DFT results

[r2SCAN+rVV10] clean W(110), reaction PC4H11O3* → PC4H10O2* + HO* at a full inhibitor layer of butylphosphonic acid (bound by BuPO3H2 → PC4H10O3* + ½ H2; 5.4 per nm²), 1.48 nm² supercell (remark: an unconfirmed saddle; other bonds change too): dTS(P–O) of the bond cleaved in the reaction = 2.25 Å, minimum possible magnitude of the transition state's imaginary frequency = 51 1/cm